Simulation summary

| formula | space group | case | theory | remark | result | measured |
|---|---|---|---|---|---|---|
| LiCrSe<sub>2</sub> | P-3m1, no. 164 | (11-20) facet, 10.9 Å thick film | LDA+U | - | ionization potential (IP) 5.50 eV | - |
| Ca2AlNbO6 | P21/c | (010) surface, 8.1 Å film | r²SCAN | - | E<sub>surf</sub> 1.56 J m⁻² | - |
| LaYPo<sub>2</sub> | P4/mmm, no. 123 | - | HISS | doubtful: the k-mesh, or the interpolation on it, may be too coarse | mean density of states in a window of roughly ±0.4 eV centred on E<sub>F</sub> 0.678 states/eV per atom | - |
| Ti<sub>5</sub>AuIn<sub>4</sub> | P4/mmm, no. 123 | (101) facet, 11.7 Å thick film | r²SCAN+SOC | - | calculated bandgap energy 0.00 eV | - |
| MnCu<sub>2</sub>Al Heusler alloy | - | - | TM | - | magnetic moment 0.89 μB/atom | saturation moment per atom 1 μB (L2_1 (Heusler), approximate, per Mn atom, fully ordered, extrapolated to 0 K) |
| LaScAl2 | P4/mmm | (110) surface, 10.0 Å film | MGGAC | - | electron work function 2.92 eV | - |
| Ta<sub>5</sub>Pt | C2/m, no. 12 | (100) facet, 4.8 Å thick film | HISS | - | electron work function 3.58 eV | - |
| hexagonal GeSb4Te7 | P-3m1 | Pd substituting for Ge, 1 in 4 | HSE06 | - | calculated largest eigenvalue gap in the neighborhood of the Fermi level 0.467 eV; calculated occupied-unoccupied gap 0.000 eV | GeSb4Te7 (amorphous): optical gap 0.5 eV (film, optical transmission) |
| Ir3Cu | P4/mmm | neutral Cu vacancy, 32-atom cell, Cu-rich | GGA-PBEsol | - | defect formation energy 1.84 eV | - |
| B5P2As2Sb | R3m | Bi substituting for As (site 2 of 2), 1 in 6 | AM05 | doubtful: it includes the strain energy of another functional's geometry | energy of substitution 2.31 eV | - |
| NaCeSe2 | R-3m | (11-20) surface, 12.7 Å film | LDA+U | - | maximum local spin moment 0.999 μ_B | - |
| NaH<sub>3</sub>N<sub>2</sub>C<sub>2</sub>O<sub>3</sub> | P2<sub>1</sub>/m, no. 11 | As<sub>O</sub> (site 1 of 3), 1-in-12 replacement | r²SCAN | - | energy of substitution 3.93 eV | - |
| Hf4Zn5GaAl6 | Cm | far pair | r²SCAN+SOC | doubtful: the average over energy may be far from the value at the Fermi level itself, and can even change the other way | mean density of states in a window of roughly ±0.4 eV centred on E<sub>F</sub> 0.258 states/eV per atom | - |
| CsBr<sub>2</sub> | C2/m, no. 12 | - | PET-OMAD-S (machine-learned potential) | - | cell volume per atom 44.3 Å³ per atom | - |
| BaPb<sub>3</sub> | R-3m, no. 166 | (0001) facet, 5.7 Å thick film | r²SCAN | - | nearest-neighbor distance averaged over all atoms 3.328 angstrom; height difference between the highest and lowest nuclei in the film 3.383 angstrom; shortest interatomic contact 3.196 angstrom | - |
| TaNbSi | Fmmm, no. 69 | - | GGA-PBEsol | without LO-TO splitting | maximum zone-center phonon frequency (no LO-TO splitting) 429 cm^-1 | - |